* In1 Lu1 O8 Ta2 (space group P2, no. 3): DFT (r2SCAN) cell volume per atom 12.3 Å³ per atom
* alpha-quartz SiO$_{2}$: PW91 theoretical electronic band gap 5.88 eV [lab value: band gap 9.0 eV (quartz, approximate)]
* (11$\bar{2}$0)-oriented As1 Ga1 In3 N3 surface (space group P3m1, no. 156), 7.1 Å thick film: r2SCAN+rVV10 VBM depth below vacuum 4.72 eV
* O4 Sc1 Ta1 (space group Pc, no. 7), N replacing O (NO) (site 1 of 4), x_N = 12.5%: DFT (PBEsol) total magnetic moment per cell 1 μB
* TiMoN2 (space group P-6m2): DFT (PBE) (remark: doubtful: it includes the strain energy of another functional's geometry) formation energy -1.01 eV/atom
* beta-Si3N4 (space group P63/m), Ge substituting for Si, 1 in 12: DFT (PBE) a-axis length 7.706 Å, c lattice constant 2.942 Å, average bond length at the dopant site (4 nearest neighbors) 1.837 Å, change in cell volume per atom 1.502 %
* Al2 Ir1 Rh1 (space group P4/mmm, no. 123): DFT (PBEsol) mean density of states in a window of roughly ±0.2 eV centred on E$_{F}$ 0.273 states/eV per atom, Fermi-surface average of v$_{F}$ 4.479 10⁵ m/s
* h-TiAl$_{2}$: RPBE mean density of states in a window of roughly ±0.2 eV centred on E$_{F}$ 0.447 states/eV per atom
* Ge2 Hf1 O8 Zr1 (space group I$\bar{4}$m2, no. 119): RPBE formation energy -2.36 eV/atom
* Br1 I1 Pb1 (space group R3m, no. 160), two-dimensional crystal, 2 monolayers: r2SCAN+rVV10 (remark: doubtful) VBM depth below vacuum 6.66 eV
* Al3 Ga1 N3 P1 (space group P6$_{3}$mc, no. 186): DFT (PBE) harmonic mean of the directional hole effective masses 0.566 m₀, E$_{mix}$ (ref. Al$_{3}$GaN$_{4}$ and Al$_{3}$GaP$_{4}$, both P63mc) 159.7 meV atom⁻¹
* ordered Ga$_{0.2}$Al$_{0.8}$P (space group Cm, no. 8), neutral Ga-on-Al antisite defect (GaAl) (site 4 of 4), 30-atom host supercell: DFT (r2SCAN) theoretical largest energy gap near the Fermi level 1.890 eV, theoretical highest occupied to lowest unoccupied eigenvalue gap 1.890 eV